crystal; space group; system; method; result
orthorhombic Ga₃InAs₄; Pmm2; (010)-plane biaxial strain: +1%; PBEsol; "strain-induced change in total energy 1.936 meV per atom; mean in-plane stress σ_∥ (positive = tensile) 1.211 GPa"
RbCaCO3F; P-6m2; on the lattice of RbSrCO3F; HISS+SOC; calculated lowest direct bandgap 6.700 eV
rhombohedral Al₂InScN₄; R-3m; -3.6% (0001) biaxial strain, out-of-plane dimension fixed; r2SCAN; "strain-induced change in total energy 53.99 meV per atom; mean in-plane stress σ_∥ (positive = tensile) -25.36 GPa"
Cs2SiCl5I; I4mm; -; PBEsol; "second-order elastic constant C13 7.23 GPa; second-order elastic constant C33 13.11 GPa; second-order elastic constant C44 6.92 GPa; Poisson's ratio (Voigt–Reuss–Hill average) 0.258; longitudinal wave speed c_L in a polycrystal 2.310 km/s; S-wave velocity of the polycrystalline material 1.319 km/s"
tetragonal Zn₄BeTe₅; I-4m2; -; PET-MAD-S 1.6 (machine-learned potential); cell volume per atom 27.3 Å^3/atom
rhombohedral AlGaAsSb; R3m; -; r2SCAN; cell volume per atom 26.1 Å^3/atom
WAlN2; P3m1; -; PBEsol; "second-order elastic constant C13 161.7 GPa; second-order elastic constant C33 577.7 GPa; second-order elastic constant C44 70.27 GPa; ħω_p (directional average) 3.468 eV; in-plane Drude plasma frequency 3.226 eV; Drude plasma energy ħω_p along the c axis 3.907 eV"
orthorhombic AlZn₂LiLa; Imm2; -; PBEsol; formation enthalpy -0.22 eV per atom